Computed values

MgO in #225, Mg vacancy (VMg), charge +2, spin 2, about D4h symmetry, nucleus: Mg with 6 O at 2.06 to 2.11 Å, 4.74 Å from the atom with the most spin, mean of 2 alike | HSE06 hybrid DFT (remark: HSE06, which gave the structure, may spread the hole too far; the isotropic part lacks core polarization) | smallest-magnitude principal value of the ²⁵Mg hyperfine tensor: 0.25 MHz | magnesium-25 hyperfine interaction along the principal axis of second-strongest coupling: 0.56 MHz | ²⁵Mg principal hyperfine coupling constant of largest magnitude: 0.56 MHz
anatase TiO2 in #141, Mg-on-Ti substitution (MgTi), charge -1, spin 1/2, about C2v symmetry, nucleus: Mg with 6 O at 2.01 to 2.18 Å, part of the defect, 2.18 Å from the atom with the most spin | HSE06 hybrid DFT (remark: this charge is never the stable one; the isotropic part lacks core polarization) | smallest-magnitude principal value of the ²⁵Mg hyperfine tensor: 0.96 MHz | magnesium-25 hyperfine interaction along the principal axis of second-strongest coupling: 1.73 MHz | ²⁵Mg principal hyperfine coupling constant of largest magnitude: 1.76 MHz